Simulation summary

Crystal, Symmetry, System, Theory, Remark, Result
orthorhombic Co3B, Pnma, (011) face, DFT-r2SCAN, -, WF 4.75 eV
tetragonal Pt4Cu, I4/m, -, DFT-r2SCAN, -, mean atomic volume 14.6 Å^3/atom
orthorhombic Mn2ZnN, Cmcm, -, DFT-r2SCAN, -, lowest energy change on exchanging the positions of two dissimilar atoms 1.63 eV
monoclinic Mg2InSbN4, Pc, (001) face, r2SCAN+rVV10, may be polar, γ_surf 2.12 J m⁻²